DFT results

HSE06 predicts that Bi$_{\mathrm{Se}}$ (next to 1 Sn and 2 Ta) in a sheet of SnTaSSe$_{3}$ (with 16.7% bismuth) has an average DOS within approximately ±0.4 eV of the Fermi level of 0.208 states/eV per atom. r2SCAN+D3(BJ) gives Br$_{\mathrm{Se}}$ (next to 2 Ta and 1 Zr) in TaZr$_{2}$Se$_{6}$ in P$\bar{1}$, #2 (1 in every 24 substituted) an average DOS within approximately ±0.4 eV of the Fermi level of 0.303 states/eV per atom. r2SCAN+D3(BJ)-ATM predicts that Va$_{\mathrm{Sn}}^{0}$ in ZnSnGe$_{2}$O$_{6}$ in R3, #146 (40-site supercell) has an average DOS within approximately ±0.4 eV of the Fermi level of 0.014 states/eV per atom. HSE06 gives Va$_{\mathrm{Ba}}^{0}$ in AgPdSrBa in F$\bar{4}$3m, #216 (32-site supercell) an average DOS within approximately ±0.4 eV of the Fermi level of 0.397 states/eV per atom. r2SCAN gives B$_{\mathrm{i}}^{0}$ in Al$_{8}$Zr$_{3}$Y in R3m, #160 (36-site supercell) an average DOS within approximately ±0.4 eV of the Fermi level of 0.396 states/eV per atom. HSE06 gives HfZr3P4 in Pm-3m an average DOS within approximately ±0.4 eV of the Fermi level of 0.370 states/eV per atom. r2SCAN gives Fe$_{\mathrm{Sn}}$ in SnIr in P$\bar{3}$m1, #164 (1 in every 18 substituted) an average DOS within approximately ±0.4 eV of the Fermi level of 0.438 states/eV per atom, a degree of spin polarisation around E$_{F}$ of -3.99 % and a highest spin magnetic moment among all atomic sites of 3.514 μB. PBEsol gives LiFeO2 in Cmcm an average DOS within approximately ±0.4 eV of the Fermi level of 0.606 states/eV per atom. r2SCAN gives Ag substituting for Pd in Ti2PdIn in P4/mmm (1 in 8) an average DOS within approximately ±0.4 eV of the Fermi level of 1.114 states/eV per atom. HSE06 predicts that Zn$_{\mathrm{In}}$ (site 1 of 2) in In$_{3}$Pt$_{12}$Ta in P4/mmm, #123 (1 in every 6 substituted) has an average DOS within approximately ±0.4 eV of the Fermi level of 0.429 states/eV per atom. PBEsol predicts that BaYIn2 in P4/mmm has an average DOS within approximately ±0.4 eV of the Fermi level of 0.667 states/eV per atom. LDA gives Mn$_{\mathrm{Ni}}$ in NiTa$_{3}$S$_{6}$ in P6$_{3}$22, #182 (1 in every 4 substituted) an average DOS within approximately ±0.4 eV of the Fermi level of 0.550 states/eV per atom and a degree of spin polarisation around E$_{F}$ of -0.19 %. r2SCAN gives Va$_{\mathrm{Cu}}^{0}$ (next to 1 Ag, 3 Au, 2 Cu and 4 Sn) in Sn$_{2}$Cu$_{2}$Au$_{3}$Ag in Pm, #6 (32-site supercell) an average DOS within approximately ±0.4 eV of the Fermi level of 0.316 states/eV per atom. r2SCAN+rVV10+SOC predicts that Bi$_{\mathrm{Ge}}$ (site 1 of 2) in Y$_{8}$Ge$_{5}$Te in I$\bar{4}$, #82 (1 in every 10 substituted) has an average DOS within approximately ±0.4 eV of the Fermi level of 0.708 states/eV per atom. r2SCAN+SOC gives Va$_{\mathrm{Pt}}^{0}$ (next to 4 In, 6 Pd and 2 Pt) in InPdPt in C2/m, #12 (36-site supercell) an average DOS within approximately ±0.4 eV of the Fermi level of 0.345 states/eV per atom. optB88-vdW gives Va$_{\mathrm{Os}}^{0}$ in OsHfAs in P31m, #157 (27-site supercell) an average DOS within approximately ±0.4 eV of the Fermi level of 0.422 states/eV per atom.